When H interstitial within a freestanding 2H-WSe2 monolayer is calculated with dielectric-dependent range-separated hybrid r2SCAN, the most stable charge with Fermi level in mid gap is 1 e, the highest stable charge is 1 e and the lowest stable charge is -1 e.
When N on S's site in free-standing monolayer WS2 (2H) under 2% biaxial compression is calculated with HSE06, the most stable charge with Fermi level in mid gap is -1 e, the highest stable charge is 0.00 e and the lowest stable charge is -1 e.
We ran HSE06 on a vacancy of Sb in free-standing monolayer antimonene (buckled honeycomb) (remark: a charge is only barely stable) and found that its most stable charge with Fermi level in mid gap is 0.00 e, its highest stable charge is 1 e and its lowest stable charge is -1 e.
We ran r2SCAN+rVV10 on an intralayer Se interstitial in free-standing monolayer InSe and found that its most stable charge with Fermi level in mid gap is 0.00 e.
We ran HSE06 on carbon adatom on a free-standing trigonal-prismatic (2H) MoSe2 monolayer (remark: a further charge may be stable) and found that its most stable charge with Fermi level in mid gap is 0.00 e, its highest stable charge is 1 e and its lowest stable charge is 0.00 e.
We ran HSE06 on Sb on Sn's site beside a vacancy of S in free-standing monolayer 1T-SnS2 and found that its most stable charge with Fermi level in mid gap is 1 e, its highest stable charge is 1 e and its lowest stable charge is -1 e.
We ran rev-vdW-DF2 on Hf on Ti's site in free-standing monolayer TiS3 and found that its most stable charge with Fermi level in mid gap is 0.00 e.
We ran rev-vdW-DF2 on substitutional Ti on the Mo site with an adjacent H adatom in freestanding single-layer 2H-MoS2 and found that its most stable charge with Fermi level in mid gap is -1 e.
When Pt-site Ni in free-standing 1T-PtS2 single layer is calculated with HSE06, the most stable charge with Fermi level in mid gap is 0.00 e, the highest stable charge is 0.00 e and the lowest stable charge is -1 e.
We ran HSE06 on a vacancy on the S site of free-standing puckered single-layer SnS and found that its most stable charge with Fermi level in mid gap is 0.00 e, its highest stable charge is 2 e and its lowest stable charge is -2 e.
We ran HSE06 on ZrNCl (β form, freestanding monolayer) with N in place of one Zr atom and found that its most stable charge with Fermi level in mid gap is 1 e, its highest stable charge is 1 e and its lowest stable charge is -1 e.
When vanadium on Hf's site beside a vacancy of S in free-standing monolayer 1T-HfS2 is calculated with HSE06, the most stable charge with Fermi level in mid gap is 1 e, the highest stable charge is 2 e and the lowest stable charge is 0.00 e.
We ran rev-vdW-DF2 on Mg on Si's site in free-standing monolayer MoSi2N4 and found that its most stable charge with Fermi level in mid gap is -1 e.
We ran rev-vdW-DF2 on Fe substitutional at the Mo site of freestanding single-layer 2H-MoTe2 and found that its most stable charge with Fermi level in mid gap is 0.00 e.
When Hf-site Sn in free-standing 1T-HfSe2 single layer is calculated with r2SCAN+rVV10, the most stable charge with Fermi level in mid gap is 0.00 e.
We ran dielectric-dependent range-separated hybrid r2SCAN on O2 on P's site in free-standing monolayer phosphorene and found that its most stable charge with Fermi level in mid gap is 0.00 e, its highest stable charge is 1 e and its lowest stable charge is -1 e.
We ran dielectric-dependent range-separated hybrid r2SCAN on a vacancy of Se beside a vacancy of Se across the layer in free-standing monolayer SnSe (puckered) and found that its most stable charge with Fermi level in mid gap is 0.00 e, its highest stable charge is 2 e and its lowest stable charge is -2 e.
We ran dielectric-dependent range-separated hybrid r2SCAN on vanadium on W's site in free-standing monolayer 2H-WTe2 and found that its most stable charge with Fermi level in mid gap is -1 e, its highest stable charge is 1 e and its lowest stable charge is -1 e.
When V_W in free-standing monolayer WSi2N4 is calculated with HSE06 (remark: a further charge may be stable), the most stable charge with Fermi level in mid gap is -1 e, the highest stable charge is 0.00 e and the lowest stable charge is -2 e.
When intralayer N interstitial in free-standing monolayer 1T-SnSe2 is calculated with r2SCAN+rVV10, the most stable charge with Fermi level in mid gap is 0.00 e.
We ran HSE06 on Au atom adsorbed on the surface of a freestanding 1T-PtSe2 monolayer and found that its most stable charge with Fermi level in mid gap is 0.00 e, its highest stable charge is 1 e and its lowest stable charge is -1 e.
We ran dielectric-dependent range-separated hybrid r2SCAN on P on N's site in free-standing monolayer h-BN and found that its most stable charge with Fermi level in mid gap is 0.00 e, its highest stable charge is 0.00 e and its lowest stable charge is -1 e.
We ran rev-vdW-DF2 on Au adatom on free-standing monolayer GaSe and found that its most stable charge with Fermi level in mid gap is 0.00 e.
We ran rev-vdW-DF2 on Ge_ad on free-standing puckered single-layer GeSe and found that its most stable charge with Fermi level in mid gap is 0.00 e.
We ran rev-vdW-DF2 on Ga-substitutional Zn in freestanding ML GaTe and found that its most stable charge with Fermi level in mid gap is -1 e.
When C on Se's site in free-standing monolayer MoSSe (Janus 2H) is calculated with rev-vdW-DF2, the most stable charge with Fermi level in mid gap is 0.00 e.
We ran HSE06 on Zr-site Cr in free-standing 1T-ZrS2 single layer and found that its most stable charge with Fermi level in mid gap is -1 e, its highest stable charge is 1 e and its lowest stable charge is -1 e.